Computed values

* Mo2Se3Te (C2/m): rVV10 formation energy -0.5 eV per atom
* Zr₂VS₄Te₂ (Cm), two-dimensional crystal, thickness 1 layer: HSE06+D3(BJ) (remark: doubtful: it includes the strain energy of another functional's geometry) formation energy -1.2 eV per atom
* SrPb₃Cu₂O₄F₄ (Amm2): r2SCAN meta-GGA formation energy -1.9 eV per atom
* Cu₃SbTe₂Se₂ (C2): HSE06 hybrid DFT (remark: doubtful: it includes the strain energy of another functional's geometry) formation energy -0.2 eV per atom
* TiCoRh (P2/c): r2SCAN meta-GGA (remark: doubtful: it relaxed to a cell whose proportions differ from the given one's by over 8%) formation energy -0.5 eV per atom
* LaYO₂ (R3̄m): DFT (PBEsol) formation energy -2.9 eV per atom
* In₂Al₂BP₅ (Cm): DFT (PBEsol) formation energy -0.2 eV per atom
* La₂SnI₂ (P3̄m1): LAK (remark: doubtful: it includes the strain energy of another functional's geometry) formation energy -1.5 eV per atom
* VTeSe₄ (P1̄), two-dimensional crystal, thickness 1 layer: r2SCAN+D3(BJ) formation energy -0.2 eV per atom
* CaRuPb2O6 (P21/c): SevenNet-l3i5 (machine-learned potential) formation energy -1.4 eV per atom
* MgYNiCu (F4̄3m): SevenNet-l3i5 (machine-learned potential) formation energy -0.3 eV per atom
* Mg₂ZnSn₅O₈ (Pmm2): r2SCAN+rVV10 formation energy -1.6 eV per atom
* Ag2Ge4As3P3 (P1): SevenNet-0 (machine-learned potential) formation energy 0.0 eV per atom
* Rh₂CuAl₃ (P4/mmm): OFR2 (remark: doubtful: it includes the strain energy of another functional's geometry) formation energy -0.8 eV per atom
* ZrW₂MoS₈ (Pmm2): PET-OMAD-S (machine-learned potential) (remark: doubtful: it includes the strain energy of another functional's geometry) formation energy -1.0 eV per atom
* Ba3V2O8 (R-3m): DFT (PBEsol) formation energy -2.9 eV per atom
* V₂CuPtPd₁₂ (I4/mmm): HSE06 hybrid DFT formation energy -0.2 eV per atom
* ordered HgS₀.₅Se₀.₂₅Te₀.₂₅ (Amm2): PET-OMat-S (machine-learned potential) formation energy -0.1 eV per atom
* YMnFeSi₂ (I4̄m2): PET-OMat-S (machine-learned potential) formation energy -0.7 eV per atom
* Ba₄CuAu₂ (C2/m): r2SCAN meta-GGA formation energy -0.4 eV per atom
* Ca₂Mn₂VO₈ (C2): DFT (PBEsol) formation energy -2.4 eV per atom
* LiZnCl3 (C2/m), sheet, 1 layer: r2SCAN+D4 formation energy -1.7 eV per atom
* In4P2AsSb (P3m1): r2SCAN meta-GGA formation energy -0.3 eV per atom
* NbSn₂S₄Se₂ (C2/m): TM (remark: doubtful: it includes the strain energy of another functional's geometry) formation energy -0.6 eV per atom